compound; system; method; mean length of its O-Al bonds to the surface before the kick [Å]; initial Bader charge of the O recoil atom [e]; average QTAIM charge of the Al atoms directly bonded to it before the impulse [e]
fluorinated α-Al₂O₃(0001) with 15.3 bridging F per nm²; recoil ejection of O from the surface, kick 25° from the outward normal at a random open azimuth to the O atom with 4 O-Al bonds to the surface, 2.07 Å below the highest atom, 1.37 nm² cell at 0 K; r2SCAN meta-GGA; 1.91; -1.66; 2.52